With r²SCAN, we obtain for triclinic Sc<sub>2</sub>Sn<sub>3</sub> (space group P-1) a volume of 24 Å³/atom.
With r²SCAN, we obtain for trigonal BaMgO<sub>2</sub> (10-10) (space group P3<sub>1</sub>21) a surface energy of 1.1 J/m2.